DFT results

formula & space group & case & theory & remark & vibrational frequency below which modes carry 50% of the phonon heat flux [THz] & MFP at the 50% point of the phonon thermal conductivity accumulation function [nm] \\
\hline
MgO (magnesium oxide) & - & $\mathrm{Cd_{Mg}}$, neutral defects, 1 × 10²⁰ cm⁻³, 300 K, RTA & HSE06 (partly with r2SCAN force constants) + T-matrix and Boltzmann transport & the same calculation in r2SCAN missed its lab check & 6.8 & 25 \\
β-silicon carbide & - & $\mathrm{La_{C}}$, 1E20 defects/cm3 of charge +3, La relaxes away from the ideal site, no phonon scattering by carriers, single-mode RTA, 300 K & HSE06 (partly with r2SCAN force constants) + T-matrix and Boltzmann transport & the same calculation in r2SCAN missed its lab check on dopants that give free carriers; the defect's scattering is probably a little low; may not be converged in the phonon mesh; from a small supercell, whose images affect the defect strongly & 1.9 & 1500 \\
zinc-blende GaAs & F-43m & C on Ga's site, charge -1, no free-carrier scattering, 1e20 defects/cm³, 300 K, relaxation-time approximation & HSE06 (partly with r2SCAN force constants) + T-matrix and Boltzmann transport & the same calculation in r2SCAN missed its lab check on dopants that give free carriers; the defect's scattering is probably a little low; from a small supercell, whose images affect the defect strongly; the force constants are rough & 1.4 & 140 \\
corundum (alumina) & - & $\mathrm{Si_{i}}$, q = +4, defect density 1×10²⁰ cm⁻³, RTA at 300 K, without phonon-carrier scattering & r2SCAN + T-matrix and Boltzmann transport & this method missed its lab check on dopants that give free carriers; the defect's scattering is probably a little low & 3.8 & 73 \\